According to HSE06 + transition-state theory with a kT/h prefactor, a Ge DB backed by three O atoms near the Ge(110)/GeO2 interface (2.0 Å into the amorphous GeO2 from interface 2, total charge 0, reaction: Ge• + H2 → Ge-H + H) (remark: one path at one site in one model; not checked against measurements) has a log10 of the ZPE-corrected forward rate constant in s⁻¹ at 125 °C of -0.7 and a log10 of the ZPE-corrected forward rate constant in s⁻¹ at 400 °C of 5.1.
According to r2SCAN+rVV10 + transition-state theory with a kT/h prefactor, a Si-centred dangling bond with O₂Si back-bonds near the interface of SiO2 grown on Si(111) (1.4 Å into the amorphous SiO2 from interface 1, total charge 0, reaction: Si-H + H′2 → Si-H′ + HH′) (remark: one path at one site in one model; the same calculation in HSE06 missed its lab check) has a log10 of the ZPE-corrected forward rate constant in s⁻¹ at 125 °C of -12.3, a log10 of the ZPE-corrected forward rate constant in s⁻¹ at 400 °C of -1.8, a log10 of the backward rate constant in s⁻¹, including ZPE correction, at 125 °C of -12.3 and a log10 of the backward rate constant in s⁻¹, including ZPE correction, at 400 °C of -1.8.
At the r2SCAN+rVV10 + transition-state theory with a kT/h prefactor level, a Si DB backed by three Si atoms near the Si(001)/HfSiO4 interface (0.5 Å into the Si from interface 2, the lower (001) face of Si against HfSiO4, total charge 0, reaction: Si-H + H′2 → Si-H′ + HH′) (remark: one path at one site in one model; the same calculation in HSE06 missed its lab check) shows a log10 of the ZPE-corrected forward rate constant in s⁻¹ at 125 °C of -17.5, a log10 of the ZPE-corrected forward rate constant in s⁻¹ at 400 °C of -4.8, a log10 of the backward rate constant in s⁻¹, including ZPE correction, at 125 °C of -17.7 and a log10 of the backward rate constant in s⁻¹, including ZPE correction, at 400 °C of -5.0.